Compound; Space group; Method; Magnetization M [Bohr magnetons per atom]
CaLaMn₂O₆; P2₁/m, #11; r2SCAN+U; 0.70